Simulation summary

SrNiRhCu in R3m by DFT (r2SCAN) -> unscreened plasma energy of free electrons 3.10 eV, least unscreened plasma energy over polarisations 2.12 eV, lowest plasmon 7.11 eV, plasmonic quality −ε1/ε2 at 633 nm 0.18, sunlight absorbed by an opaque piece 46 %, daylight through a 10 nm film 28 %
K2NbBr2Cl4 in C2/m by r2SCAN+rVV10 -> field gradient Vzz (Cl) 6.31 ×10²¹ V/m², field gradient's asymmetry (Cl) 0.31, quadrupole coupling size (Cl) 12.5 MHz, highest NQR line (Cl) 6.33 MHz
Sr4Cu in I4/m by DFT (r2SCAN) -> nearest neighbours (Sr–Cu) 3.34 Å
Mg4AgIn7 in C2/m by DFT (r2SCAN) -> states at the Fermi level 0.37 per eV per atom
Ag3Al7 in P-1 by DFT (r2SCAN) -> mean Bader basin volume (Ag) 20.2 Å³, mean Bader basin volume (Al) 14.6 Å³
ZrFe2SiP in I4mm by DFT (r2SCAN) -> interband ε2 (3 eV) 14, interband ε2 (5 eV) 9.2
TiSnNbO6 in P-31c by r2SCAN+U -> permittivity at 633 nm (ε1) 2.1, permittivity at 633 nm (ε2) 1.5
Y5Ru2Bi in I4/mcm by DFT (r2SCAN) -> colour CIELAB (L*) 77, colour CIELAB (a*) 1, colour CIELAB (b*) 3, colour CIELAB (C*) 3
Ni5RhSe8 in F-43m by DFT (r2SCAN) -> mean Bader basin volume (Ni) 11.3 Å³, mean Bader basin volume (Rh) 20.1 Å³, mean Bader basin volume (Se) 21.7 Å³
Co2ZnGa2 in P4/mbm by DFT (r2SCAN) -> Curie temperature 311 K, mean field temperature 419 K, Curie Weiss temperature 419 K, magnon bandwidth 469 meV
LaAu(CO3)2 in C2/c by DFT (r2SCAN) -> hole mass (at 13° from c) 4.8 m_e, hole mass (along b) 20 m_e, hole mass (at 13° from the normal to the bc plane) 23 m_e
La3MoC3 in Cmcm by DFT (r2SCAN) -> nearest neighbours (Mo–C) 1.96 Å, nearest neighbours (La–C) 2.63 Å
Ba2In5As5 in Pnma by r2SCAN+rVV10 -> band centre from the valence band top (filled shells, As 4s) -10.76 eV, electrons per atom (filled shells, As 4p) 4.1, band centre from the valence band top (filled shells, As 4p) -2.77 eV
Pd2GaAl in P21 by DFT (r2SCAN) -> plasma frequency 4.30 eV, rms Fermi velocity 6.48 ×10⁵ m/s, resistivity times mean free path 18.0 ×10⁻¹⁶ Ω m², lowest plasma frequency 4.21 eV, highest plasma frequency 4.38 eV, resistivity times mean free path along best axis 17.4 ×10⁻¹⁶ Ω m²
Zn2MnSe3 in Cc by DFT (r2SCAN) -> volume 23.5 Å³/atom
C10H10N4O2 in C2/c by r2SCAN+rVV10 -> elastic constant (C11) 14.0 GPa, elastic constant (C12) 6.7 GPa, elastic constant (C13) 8.4 GPa, elastic constant (C22) 21.3 GPa, elastic constant (C23) 12.4 GPa, elastic constant (C33) 48.5 GPa
Tl2CuAsO4 in P21 by DFT (r2SCAN) -> electrons per atom (filled shells, Tl 6s) 1.8, band centre from the valence band top (filled shells, Tl 6s) -4.03 eV, electrons per atom (filled shells, Tl 6p) 0.7, band centre from the valence band top (filled shells, Tl 6p) -3.59 eV, electrons per atom (filled shells, Cu 3d) 9.6, band centre from the valence band top (filled shells, Cu 3d) -1.29 eV
Ba2(BO3)Br in P-3m1 by DFT (r2SCAN) -> mean Bader basin volume (Ba) 24.7 Å³, mean Bader basin volume (B) 1.7 Å³, mean Bader basin volume (O) 15.6 Å³, mean Bader basin volume (Br) 41.5 Å³
C10H20N2NiS4 in P21/c by r2SCAN+rVV10 shifted to the HSE06 gap -> refractive index at long wavelengths 1.80, electronic permittivity 3.23, refractive index at 589 nm 1.85, birefringence at long wavelengths 0.200, birefringence at 589 nm 0.228, Abbe number 21
Zr2TiNi in P4mm by DFT (r2SCAN) -> field gradient Vzz (Ti) 2.25 ×10²¹ V/m², field gradient's asymmetry (Ti) 0.00, quadrupole coupling size (Ti) 13.4 MHz, highest NQR line (Ti) 2.87 MHz, field gradient Vzz (Ni) -2.11 ×10²¹ V/m², field gradient's asymmetry (Ni) 0.00
C10H18O4 in P21/c by r2SCAN+rVV10 -> volume 7.8 Å³/atom
Zn2FeV3O8 in R-3m by r2SCAN+U shifted to the HSE06 gap -> refractive index at 589 nm (across c) 2.58, refractive index at 589 nm (along c) 2.40
Sc2Pd3Ga5 in Cmc21 by DFT (r2SCAN) -> resistivity times mean free path along worst axis 54.2 ×10⁻¹⁶ Ω m²
MgPdCuZn in F-43m by DFT (r2SCAN) -> formation energy -0.36 eV/atom
Ra2NiCoS4 in P4mm by DFT (r2SCAN) -> electrons per atom (filled shells, Ni 3d) 8.5, band centre from the Fermi level (filled shells, Ni 3d) -2.96 eV, electrons per atom (filled shells, Co 3d) 7.5, band centre from the Fermi level (filled shells, Co 3d) -3.10 eV, electrons per atom (filled shells, S 3p) 5.2, band centre from the Fermi level (filled shells, S 3p) -3.18 eV
Cr2GaC in P63/mmc by DFT (r2SCAN) -> permittivity at 633 nm (ε1) 6.4, permittivity at 633 nm (ε2) 22
Hf2AuAl in Amm2 by DFT (r2SCAN) -> mean Bader charge (Hf) 1.19 e, mean Bader charge (Au) -2.36 e, mean Bader charge (Al) -0.01 e
HfNbZn4 in F-43m by DFT (r2SCAN) -> states at Fermi level with spin-orbit coupling 0.51 per eV per atom, cohesive energy with spin-orbit coupling 3.29 eV/atom
K2Fe2O(C2O4)2Cl2·4H2O in Fdd2 by r2SCAN+U+rVV10 -> hole mass (along b) 4.4 m_e, hole mass (along a) 9.4 m_e, hole mass (along c) 21 m_e
Sc2NiGa8 in P4/mmm by DFT (r2SCAN) -> bulk modulus 93 GPa
Y3Sc2S7 in Cm by DFT (r2SCAN) -> bulk modulus 86 GPa
Ag2HgGeTeS3 in Cm by hybrid DFT (HSE06) -> calculated band gap 0.80 eV